Within HSE06 at r2SCAN's lattice, the F–Pt complex ($\mathrm{F_{i}}$–$\mathrm{Pt_{Si}}$) in silicon (q = -1, point group C1, approximately Cs) (remark: further local modes may be missing) is found to have a F–Si bond length at the defect (64-site supercell, single k-point) of 1.636 Å.
Within RPBE at r2SCAN's lattice, the P–F complex ($\mathrm{P_{C}}$–$\mathrm{F_{C}}$) in 4H-silicon carbide (space group P6$_3$mc) (4H polytype, +1 charge state, C1 symmetry) is found to have a fluorine–silicon bond distance in the defect center of 1.695 Å.
An F atom (bonded to Si of the surface; accepting an H bond from O) of reacted SiF4 (split into CH3F3Si (with CH3 from the slab, with no bond to the surface) and F (on Si)) on α-cristobalite SiO2(101) with 2.4 OSiMe3 and 2.4 OH per nm² (coverage 0.61 per nm²) was studied in r2SCAN+rVV10 (remark: one of several forms of this termination; other products may be lower), where its bond length between adsorbate F and surface Si equals 1.62 Å, its H···acceptor distance of the hydrogen bond accepted from O equals 1.84 Å and its Δz above the uppermost heavy atom of the adsorbate-free surface equals -1.6 Å.